Calculated properties

We ran DFT (r2SCAN) on a bromine dopant on an oxygen site in Zr₃O (P6₃22, No. 182) (substituted fraction x = 1/6) and found that its DOS within ~0.4 eV of E_F is 0.651 states/eV per atom.
We ran vdW-DF2 on Y₅Ge₃ (P6₃/mcm, No. 193) and found that its DOS within ~0.4 eV of E_F is 0.620 states/eV per atom.
We ran DFT (r2SCAN) on B substituting for C (next to 6 Ti) in HfTiGaC (P-3m1) (1 in 8) and found that its DOS within ~0.4 eV of E_F is 0.358 states/eV per atom.
We ran rev-vdW-DF2 on a niobium dopant on a molybdenum site (next to 4 S and 2 Se) in Mo₂V₂S₃Se₅ (Pm, No. 6) (substituted fraction x = 1/4) and found that its DOS within ~0.4 eV of E_F is 0.610 states/eV per atom, its electron spin polarization in an energy window around E_F is -1.15 %, its total spin moment per cell is 0.504 μ_B and its largest local magnetic moment (spin contribution) is 0.194 μ_B.
When AuCu₂Zn (P4/mmm, No. 123) is calculated with hybrid DFT (HSE06), the DOS within ~0.4 eV of E_F is 0.245 states/eV per atom.
When a lead dopant on a germanium site in PdTi₂Ge₂ (P4/mbm, No. 127) (doped with 12.5% lead) is calculated with DFT-PBEsol, the DOS within ~0.4 eV of E_F is 0.732 states/eV per atom.
We ran DFT-PBEsol on a neutral rhodium-on-copper antisite (next to 8 Cu, 2 Pd and 2 Rh) in RhPdCu₆ (P4/mmm, No. 123) (calculated in a cell of 32 atoms) and found that its DOS within ~0.4 eV of E_F is 0.747 states/eV per atom.
We ran WC on Ir (I4/mmm, No. 139) and found that its DOS within ~0.4 eV of E_F is 0.966 states/eV per atom.